{"formula": "monoclinic HfO2", "sg": "P21/c", "case": "Ba on Hf's site next to C on O's site, charge +1, spin 1/2, on the O site with 3 Hf at a mean 2.08 Å, about C1 symmetry, nucleus: Ba with 8 O at 2.37 to 3.33 Å, part of the defect, 3.08 Å from the atom with the most spin", "xc": "DD-PBE0 on HSE06 geometries", "remark": "this charge is never the stable one", "¹³⁷Ba quadrupole coupling constant CQ [MHz]": 179, "spin density integrated over the atom's Voronoi cell [electrons]": 0.009}